Simulation summary

TiSHBr [R3m] / HSE06+D3 / volume 15.6 Å³/atom
monoclinic CrPSe₃ [C2/m, monoclinic] / rev-vdW-DF2 / volume 21.8 Å³/atom